Calculated properties

| crystal | space group | system | functional | remark | result | measured |
|---|---|---|---|---|---|---|
| Zr2Si2TeSe | P4mm | - | PET-OMAD-S (machine-learned potential) | without LO-TO splitting | highest optical phonon frequency at Γ 318 1/cm | - |
| tetragonal SbTe<sub>3</sub> | P4/mmm | - | DFT (PBEsol) | doubtful | electronic density of states near the Fermi level (within about 0.2 eV) 0.528 states/eV per atom; mean magnitude of the group velocity on the Fermi surface 12.26 10⁵ m/s | - |
| rhombohedral In<sub>4</sub>Se<sub>3</sub>S | R3m | +2% biaxial strain in the (0001) plane | MS1 | - | calculated direct gap E<sub>g</sub>,dir 0.518 eV | - |
| orthorhombic Ti<sub>3</sub>MoC<sub>2</sub>N<sub>2</sub> | Cmmm | - | DFT (PBEsol) | - | volume per atom 9.6 A^3/atom | - |
| tetragonal Ba<sub>8</sub>Ge<sub>2</sub>AsP | I4/mmm | - | hybrid DFT (HSE06) | - | electronic density of states near the Fermi level (within about 0.4 eV) 0.460 states/eV per atom; modulus of rigidity (Hill average) 12.75 GPa; VRH Young's modulus 32.90 GPa; highest zone-center phonon frequency of the computed cell 169.6 1/cm; ΔH<sub>mix</sub> relative to Ba<sub>4</sub>GeP (P4/mmm) and Ba<sub>4</sub>GeAs (P4/mmm) 0.463 meV per atom; Poisson's ratio from the Hill-averaged bulk and shear moduli 0.290 | - |
| L-antimony(III) oxide fluoride | Pnma | - | B1WC | - | calculated direct gap E<sub>g</sub>,dir 4.189 eV | - |
| monoclinic ScHfZr<sub>3</sub> | Cm | - | DFT (r2SCAN) | - | volume per atom 23.2 A^3/atom | - |
| triclinic BiSb<sub>3</sub>P<sub>4</sub>Se<sub>4</sub> | P1 | - | rVV10 | - | incompressibility 21 GPa | - |
| beta-Ti3Au | Pm-3n | - | DFT (r2SCAN) | - | electronic density of states near the Fermi level (within about 0.2 eV) 0.891 states/eV per atom | - |
| trigonal Cs<sub>2</sub>CoS<sub>2</sub>F | P-3m1 | +1.5% uniaxial strain along [0001] | DFT (PBEsol) | doubtful | ε<sub>s</sub> 13.9 | - |
| tetragonal CsKLi<sub>2</sub>Se<sub>2</sub> | P4mm | - | DFT (PBEsol) | - | electron effective mass 0.27 m0 | - |
| InGaOSe2 | Cc | - | DFT (PBEsol) | - | volume per atom 26.2 A^3/atom | - |
| MoPt | Pmma | -0.8% biaxial strain in the (010) plane | MEAM (force field) | - | volume per atom 14.6 A^3/atom | - |
| cubic Cu<sub>3</sub>ZnO<sub>4</sub> | P-43m | - | hybrid DFT (HSE06) | - | calculated electronic band gap 0.00 eV | - |
| Mn3ZnC | Pm-3m | - | DFT (r2SCAN) | - | unit-cell edge length a 3.967 Å; crystal density 6.444 g/cm3; mean nearest-neighbor separation 2.148 Å; minimum first-shell distance around C 1.983 Å; longest C–X distance (X = first-shell neighbor) 1.983 Å | a = 3.925 Å (cubic antiperovskite) |
| cubic YAlF<sub>6</sub> | Fm-3m | - | DFT (PBEsol) | - | calculated electronic band gap 7.45 eV | - |